First-principles data

At the r2SCAN level, elpasolite Cs2KAlF6 (Fm-3m) (gap: HSE06, wavelength: 193, thickness: 500) shows a computed Kane energy of the transition across the least direct gap of 0.00 eV.
At the r2SCAN level, ordered CsIn₀.₅Al₀.₅F₃ (Fm-3m, #225) (gap: HSE06, wavelength: 193, thickness: 500) shows a computed Kane energy of the transition across the least direct gap of 2.12 eV.